Computed values

When monoclinic ScYSe₂O₆F₂ (Pm) is calculated with EV93, the calculated band-gap energy is 3.88 eV.
We ran DFT (PBEsol) on a (100)-oriented monoclinic In₃Mg₈ surface (C2/m) (9.6 Å film) and found that its calculated band-gap energy is 0.00 eV.